Simulation summary

[r²SCAN+rVV10] bare monoclinic HfO2(001), F atom (bonded to N; one of 2 alike) of intact adsorbed NF3, coverage 0.95 per nm² (remark: the surface is metastable, as it has a lower form; at best metastable, as a reacted form is lower): F–N bond length = 1.35 Å, height above the topmost non-hydrogen atom of the adsorbate-free surface = 2.6 Å